First-principles data

formula	space group	system	theory	remark	isotropic ⁶⁹Ga hyperfine coupling a [MHz]	axial ⁶⁹Ga hyperfine coupling b (A∥ = a + 2b) [MHz]
β-gallium sesquioxide	-	pair made of a gallium vacancy defect and a germanium-on-gallium substitution (Vac_Ga–Ge_Ga), charge -1, spin 1/2, on the Ga site with 4 O at a mean 1.84 Å and the Ga site with 4 O at a mean 1.84 Å, about Cs symmetry, nucleus: Ga with 6 O at 1.91 to 2.05 Å, 2.05 Å from the atom with the most spin, mean of 2 alike	DD-PBE0 on HSE06 geometries	this charge is never the stable one; the isotropic part lacks core polarization	-83.8	1.33
wurtzite gallium mononitride	-	nickel interstitial (Ni_i), charge +2, spin 1, about C3v symmetry, nucleus: Ga with 4 N at 1.93 to 2.01 Å, 4.07 Å from the atom with the most spin, mean of 3 alike	DD-PBE0 on HSE06 geometries	the isotropic part lacks core polarization	31.2	4.38
indium gallium zinc oxide	P2/m	gold-on-gallium substitution (Au_Ga), Ga and Zn ordered in rows, charge +1, spin 1/2, about Cs symmetry, nucleus: Ga with 5 O at 1.89 to 2.10 Å, 2.1 Å from the atom with the most spin	DD-PBE0 on HSE06 geometries	the isotropic part lacks core polarization	-42.4	-0.36
zinc-blende gallium monoarsenide	-	pair made of a gallium vacancy defect and an arsenic vacancy defect (Vac_Ga–Vac_As), charge -1, spin 1/2, about Cs symmetry, nucleus: Ga with 3 As at 2.47 Å, with the most spin	PBEsol on HSE06 geometries	this charge is never the stable one; the isotropic part lacks core polarization	806	61.1